DFT results

Platinum at the rhodium position (Pt$_{Rh}$) in hexagonal LaRh$_{2}$Zn$_{3}$ (P6/mmm) (1 in 12) was studied in HSE06, where its electronic density of states near the Fermi level (within about 0.4 eV) equals 0.386 states/eV per atom.
A neutral aluminum-on-selenium antisite (Al$_{Se}$) (site 1 of 4) in orthorhombic Al$_{4}$GaSe$_{7}$ (Pmn2$_{1}$) (24-atom cell) was studied in r2SCAN+SOC, where its electronic density of states near the Fermi level (within about 0.4 eV) equals 0.128 states/eV per atom.